Computed values

At the GGA-PBEsol level, the NiTiGeSi(100) surface (space group Pmn2₁) (film thickness 7.7 Å) shows a surface energy γ of 1.39 J m⁻².